First-principles data

## zinc-blende SiGe in F-43m, (110) surface, 9.8 Å film, hydrogen-capped
PBE+D2 results
ionization potential: 4.50 eV

## 2H-tungsten ditelluride in P63/mmc, atomically thin sheet, 1 layer
HSE06@PBE results
ionization potential: 4.72 eV

## GeSc2SeTe3 in Imm2, (010) surface, 11.6 Å film
DFT-LDA results
ionization potential: 4.84 eV

## monoclinic GaAlO3, (100) surface, 17.7 Å film
DFT (PBE) results
ionization potential: 6.83 eV

## ScSnSe2I in I-4m2, (100) surface, 9.0 Å film
BLYP results
ionization potential: 5.31 eV

## magnesium orthostannate in Pbam, (010) surface, 14.7 Å film
DFT (PBEsol) results
ionization potential: 6.73 eV

## GST124 in R3m, atomically thin sheet, 1 layer
DFT (PBEsol) results
remark: doubtful
ionization potential: 5.21 eV

## KCaCO3F in P-6m2, (11-20) surface, 10.3 Å film
r2SCAN+D3(BJ)-ATM results
ionization potential: 6.02 eV

## CaCdBr4 in P2/m, atomically thin sheet, 3 layers
PBE+D3(BJ) results
ionization potential: 7.34 eV

## GeSi2N4 in P21/m, (010) surface, 7.4 Å film
DFT (PBEsol) results
ionization potential: 5.87 eV

## Hf2P2S in P-3m1, (10-11) surface, 6.2 Å film
WC results
ionization potential: 3.80 eV

## rhodium(III) sulfide, (0001) thin film, about 8 Å thick, with In for the outermost Rh
DFT (PBE) results
ionization potential: 5.31 eV

## WSSe in R3m, atomically thin sheet, 3 layers
HSE06@PBE results
remark: doubtful
ionization potential: 3.96 eV

## zinc-blende CdS in F-43m, (110) surface, 8.3 Å film
WC results
ionization potential: 5.96 eV
measured: CdS (phase not stated): ionisation energy = 6.7 eV (single crystal, (110) face, 1x1 surface)

## Na3HF2 in C2/m, (001) surface, 6.3 Å film
DFT (PBE) results
ionization potential: 4.81 eV

## Ga2Al3AsSb4 in Imm2, (100) surface, 6.5 Å film
DFT (PBE) results
ionization potential: 4.75 eV

## ordered Ge0.8Si0.2 in C2/m, (100) surface, 5.7 Å film, hydrogen-capped
DFT (PBEsol) results
ionization potential: 4.92 eV

## ST12 germanium, (001) surface, 3.6 Å film, hydrogen-capped
DFT (PBEsol) results
ionization potential: 5.72 eV

## β-HfNBr in R-3m, sheet, 2 layers
PBE+D3(BJ) results
ionization potential: 6.13 eV

## monoclinic hafnium oxide in P21/c, (001) surface, 7.9 Å film
DFT (PBE) results
ionization potential: 7.14 eV

## cubic indium nitride, (110) surface, 8.9 Å film
DFT-LDA results
ionization potential: 5.55 eV

## cubic GeTe in Fm-3m, (100) surface, 6.0 Å film
DFT (PBEsol) results
remark: doubtful: the cells may differ in a second way, such as a distortion that only some of them made, so their differences needn't come from the stated change
ionization potential: 4.04 eV

## SrAgSF in P4/nmm, (100) surface, 6.1 Å film
DFT (PBEsol) results
ionization potential: 3.71 eV

## CdGeI4 in Pm, atomically thin sheet, 3 layers
r2SCAN+rVV10 results
ionization potential: 6.05 eV

## K2PbSiTe4 in C2/m, (010) surface, 4.2 Å film
DFT (PBE) results
ionization potential: 4.76 eV

## In4Te2SeS in Cm, sheet, 2 layers
PBEsol+D3 results
remark: doubtful
ionization potential: 4.89 eV

## Ga3AlP2As2 in Cm, (010) surface, 3.9 Å film
DFT (PBEsol) results
ionization potential: 5.51 eV

## GeP in C2/m, sheet, 3 layers
PBE+D3(BJ) results
ionization potential: 4.80 eV

## ordered Ge0.5Si0.5O2 in Cmmm, (100) surface, 12.1 Å film
DFT (PBEsol) results
ionization potential: 8.06 eV

## In6Te3Se2S in Cm, sheet, 2 layers
PBE+D3(BJ) results
remark: doubtful
ionization potential: 5.06 eV

## ordered Mg0.5Zn0.5Cl2, atomically thin sheet
DFT (PBEsol) results
ionization potential: 7.95 eV

## ordered In0.5Ga0.5Se in R3m, atomically thin sheet, 3 layers
revTPSS results
remark: doubtful
ionization potential: 5.13 eV